In₂AsN (I4̄2d)
functional: r2SCAN+rVV10
theoretical electronic band gap: 0.0 eV

Hf₃Ni₂Si₃ (Cmcm)
functional: r2SCAN
K_0: 179 GPa

PmP₂O₆Br (P1̄)
functional: r2SCAN+rVV10
remark: 4f levels left out
theoretical smallest direct gap: 5.48 eV

Nb₃F₂ (C2/m), ISPIN = 1
functional: r2SCAN
mass per unit volume: 6.95 g/cm3
E_coh: 5.83 eV/atom
DOS at the Fermi level: 0.506 per eV per atom

Rb₄Ti₂NH₂OF₁₅ (P1)
functional: derived from DFT (r2SCAN)
r²SCAN bandgap before the G₀W₀ correction: 3.82 eV

K₁₂Ga₅Ge₇H₄₁ (Pm)
functional: r2SCAN
magnetic moment per atom: 0.0 Bohr magnetons per atom

HfMoMn4 (F-43m)
functional: r2SCAN
theoretical electronic band gap: 0.0 eV

InB (C2/m)
functional: the learned potential PET-MAD, at its own relaxed structure and not DFT's
volume after relaxation with a machine learning potential: 18.62 Å³ per atom
formation energy from a machine learning potential at its own optimized geometries: 0.218 eV/atom
MLIP energy above competing phases (MLIP-relaxed structures): 218 meV per atom

NbFe₄Al₇ (P4/mmm)
functional: r2SCAN
E_f: -0.3 eV/atom

Cr₃S₄ (I4₁/amd)
functional: r2SCAN with spin-orbit coupling in second variation
orbital contribution μ_L to the moment of the most magnetic atom in r²SCAN: -0.026 μB

MgAl₂Se₄ (Pm)
functional: r2SCANh
theoretical electronic band gap: 2.3 eV

NiScAlS4 (Cm)
functional: r2SCAN+rVV10
volume: 18 Å³ per atom

Ca₂HfMnC₂N₂ (P6₃/mmc)
functional: r2SCAN
K_0: 145 GPa

Ba₂Sr₃(BO₃)₃Cl (Pnma)
functional: r2SCAN
volume: 16 Å³ per atom

ZnMnSe2 (Pmn21)
functional: r2SCAN+rVV10
E_f: -0.9 eV/atom

FeO (I41/acd)
functional: r2SCAN+U
magnetic moment per atom: 0.0 Bohr magnetons per atom

Ba₃Cu₂Ga (C2/m)
functional: r2SCAN
volume: 36 Å³ per atom

Sr₂Mg₂SiN₄ (P1̄)
functional: r2SCAN
E_f: -1.0 eV/atom

Hg₂Ti₄N₃ (R3̄m)
functional: r2SCAN
magnetic moment per atom: 0.0 Bohr magnetons per atom

Mg₂NiP₂ (I4/mmm)
functional: r2SCAN+rVV10
theoretical electronic band gap: 0.0 eV

MgScAlO4 (R3m)
functional: HSE06
theoretical smallest direct gap: 6.11 eV

MgFe₂Ir₄Al (P4mm)
functional: r2SCAN
volume: 14 Å³ per atom

MoF3 (Cmcm)
functional: r2SCAN+U
highest magnetic moment on any atom: 1.75 μB
J_s: 0.00 T
min(E_non-FM) − E_FM: -18 meV per magnetic atom
experimental value: MoF3 (distorted ReO3 type, R-3c): ordered moment = 3 μB (for Mo)

Li2HfTeO6 (Pnn2)
functional: r2SCAN+rVV10
mass per unit volume: 6.20 g/cm3
energy above the lowest-energy combination of other phases: 30 meV per atom
E_coh: 5.30 eV/atom

Co₃Cu₃H₂ (P3̄m1)
functional: r2SCAN
K_0: 171 GPa

indium sesquitelluride (Cc), gap: G0W0, wavelength: 589, thickness: 500
functional: r2SCAN+rVV10 with independent particles and G0W0's gap, where absorption reaches 1 per μm
photon energy at which the absorption coefficient reaches 1 μm⁻¹: 1.66 eV

Sr₂PbTe₃ (Immm)
functional: r2SCAN+rVV10
shear modulus G: 23 GPa
Young's modulus (Y): 57 GPa

MnFeAl₂ (I4/mmm)
functional: r2SCAN
mass per unit volume: 5.12 g/cm3
energy above the lowest-energy combination of other phases: -7 meV per atom
E_coh: 4.06 eV/atom
DOS at the Fermi level: 0.47 per eV per atom

PaSc3Ir4Sb4 (P-43m), (111) surface
functional: r2SCAN
γ_surf: 1.3 J/m²

YSiBO₅ (C2/c)
functional: r2SCAN
E_f: -3.1 eV/atom

Pt₂IrO₆ (P4₂/mnm)
functional: r2SCAN
magnetic moment per atom: 0.0 Bohr magnetons per atom

inverse perovskite Ba₃SiO
functional: HSE06
theoretical smallest direct gap: 0.60 eV